First-principles data

According to PBEsol on r²SCAN geometries, the recoil ejection of Cl from the surface of aminated monoclinic HfO2(001), with 3.8 bridging NH2 and 3.8 bridging OH per nm², then modified (added HCl: 1.9 per nm²) (Cl bonded to 2 Hf atoms of the slab and 0.96 Å lower than the highest atom, initial velocity along the outward normal, 1.06 nm² supercell, T = 0 K) (remark: not checked against measurements) has a frozen-atom removal energy (to take neutral Cl far away with every atom frozen) of 5.66 eV.